- MFM capacitor of tetragonal (P4mm) KNbO3 (001) with its Ru-terminated RuAl(001) top and bottom electrodes shorted, 16 cation planes thick, ending in NbO2 below and KO above, CsCl-type RuAl strained to fit the film, abrupt single-domain model, polarized away from the top interface, planes counted from the interface that the polarization points away from: r²SCAN+rVV10 (remark: not checked against measurements; the electrode is strained by up to 5.8%) DOS(EF) of cation plane 13 0.0016 per eV per cation, DOS(EF) of cation plane 14 0.13 per eV per cation, DOS(EF) of cation plane 15 0.0090 per eV per cation, DOS(EF) of cation plane 16 0.14 per eV per cation
- metal-ferroelectric-metal stack of (001)-oriented P4mm PbTiO3 and Cu(001) electrodes at zero bias, TiO2-bottom, PbO-top film 16 cation planes thick, fcc Cu electrodes in-plane matched to the film, abrupt single-domain, P toward the top electrode after spontaneous reversal from the opposite direction, plane numbering increasing along P: r²SCAN+rVV10 (remark: not checked against measurements; the electrode is strained by up to 8.7%) DOS(EF) of cation plane 13 0.0018 per eV per cation, DOS(EF) of cation plane 14 0.0057 per eV per cation, DOS(EF) of cation plane 15 0.032 per eV per cation, DOS(EF) of cation plane 16 0.18 per eV per cation